Simulation summary

When a sheet of MnBi2Te4 in R-3m (1 layer) is calculated with optB88-vdW, the ionization potential is 5.02 eV. We ran DFT-r2SCAN on a (010) slab of CdHg₂Te₃ in Imm2, No. 44 (20.8 Å slab) and found that its ionization potential is 5.21 eV. When a (100) slab of Ge₂Si₃ in C2/m, No. 12 (H-terminated 9.8 Å slab) is calculated with DFT-PBEsol, the ionization potential is 4.34 eV. We ran DFT (LDA) on the (11-20) surface of Al2PSb in P3m1 (6.1 Å film) and found that its ionization potential is 5.31 eV. When a (110) slab of fluorite-type BaCl₂ (10.3 Å slab) is calculated with PBEsol+D3(BJ), the ionization potential is 6.01 eV. We ran DFT-HSE06 on a (100) slab of LiBGeO₄ in I4̄, No. 82 (4.5 Å slab) and found that its ionization potential is 8.48 eV. When a (110) slab of SnSiO₄ in I4₁/amd, No. 141 (7.0 Å slab) is calculated with HSE06@PBE, the ionization potential is 9.23 eV. We ran revPBE on a (010) slab of Si₄C₃Ge in Cm, No. 8 (6.4 Å slab) and found that its ionization potential is 4.73 eV.